Simulation summary

When orthorhombic Cs2NaTlBi2 (Ibam) is calculated with r²SCAN+rVV10, the V/N is 41 Å³ per atom. When trigonal W2MoTe2Se4 (P3m1) is calculated with r²SCAN+rVV10, the V/N is 23 Å³ per atom. When monoclinic TlNiSbS3 (P2_1/m) is calculated with r²SCAN+rVV10, the V/N is 25 Å³ per atom. We ran r2SCAN on trigonal Sr3Al2TiO8 (P-3m1) and found that its V/N is 13 Å³ per atom.